rVV10 gives MoVS₂Se₂ (space group #187) a volume of 20 A^3/atom.
HSE06 gives K3Br2ClF6 (space group C2/m) a volume of 24 A^3/atom.